Crystal  Space group  System  Method  Remark  Energy of substitution [eV]
Sc3Pd2In3  P-62m  Zn substituting for In, 1 in 9  PET-OMat-S (machine-learned potential)  -  0.4
Hf2FeIr  Fm-3m  Zr substituting for Hf, 1 in 16  PBEsol  -  0.2
Y3Ni6Al2  Im-3m  La substituting for Y, 1 in 12  GAM  doubtful: it includes the strain energy of another functional's geometry  0.4
YCu₃Ga₂  P6₃/mmc, no. 194  germanium dopant on a gallium site (Ge_Ga), substituted fraction x = 1/12  HSE06  -  -0.2
HfNbTi3C5  I4mm  Zr substituting for Hf, 1 in 5  r2SCAN+rVV10  -  0.3
hexagonal Sb₂Te  P-3m1, no. 164  cobalt dopant on an antimony site (Co_Sb) (site 3 of 3), substituted fraction x = 1/24  r2SCAN+rVV10  -  1.9
Sr₄GaBi  C2/c, no. 15  lead dopant on a bismuth site (Pb_Bi), substituted fraction x = 1/4  PBEsol  -  0.7
TiTa₅Al₂C₄  P3m1, no. 156  magnesium dopant on a titanium site (Mg_Ti), substituted fraction x = 1/4  PET-MAD-S 1.6 (machine-learned potential)  -  2.1
In₆GaSb₇  C2/m, no. 12  mercury dopant on an indium site (Hg_In) (site 1 of 3), substituted fraction x = 1/18  LDA  doubtful: it includes the strain energy of another functional's geometry  0.3
Nb3NiSe6  P6322  Co substituting for Ni, 1 in 4  PBEsol  not the ground state  0.0
ordered In₀.₈₇₅Ga₀.₁₂₅Se₀.₇₅S₀.₂₅  Pm, no. 6  phosphorus dopant on a sulfur site (P_S) (site 2 of 2), substituted fraction x = 1/4  SG4  doubtful: it includes the strain energy of another functional's geometry  1.9
D024 ZrPt₃  -  hafnium dopant on a zirconium site (Hf_Zr) (site 2 of 2), substituted fraction x = 1/8  TM  doubtful: it includes the strain energy of another functional's geometry  -0.2